1. ZnLaGe (P-6m2): r2SCAN meta-GGA E_form -0.8 eV atom⁻¹
2. Na5SiP3 (C2/m): r2SCAN meta-GGA volume 21 Å3/atom